DFT results

r2SCAN+rVV10//rev-vdW-DF2 predicts that the reaction Ru(acac)2(CO)2* + O* → Ru(CH3C(O)CHC(CH2)O)(acac)(CO)2* + OH* on Ru(0001) precovered with 7.5 O per nm² (1.59 nm² cell, acac: acetylacetonate) (remark: the same calculation in rev-vdW-DF2 missed its lab check on clean surfaces' barriers; the clean surface's cell may differ in width) has an ETS(covered) − ETS(clean), both relative to the gas phase of 1.51 eV.

r2SCAN+rVV10//rev-vdW-DF2 gives the bond-breaking step CH3CH2I* → CH3CHI* + H* on iodine-precovered rhodium (111), 5.0 I nm⁻² (simulation cell of 1.01 nm² in the surface plane) (remark: the same calculation in rev-vdW-DF2 missed its lab check on clean surfaces' barriers; the slab's lower magnetic state isn't used; the clean surface's value is doubtful) an ETS(covered) − ETS(clean), both relative to the gas phase of 1.59 eV.